{"compound": "rhombohedral Hf2Ta3Rh", "space_group": "R-3m", "method": "sX-LDA", "calculated energy gap [eV]": 0.00}
{"compound": "trigonal Ga2AlAsN2", "space_group": "P3m1", "method": "DFT-r2SCAN", "calculated energy gap [eV]": 0.00}
{"compound": "orthorhombic Y2Mn2CoRuGe4", "space_group": "C222", "method": "optB88-vdW", "calculated energy gap [eV]": 0.00}
{"compound": "tetragonal ZrHfAg", "space_group": "P4/nmm", "system": "in the unit cell of ZrTaAg", "method": "SG4", "calculated energy gap [eV]": 0.00}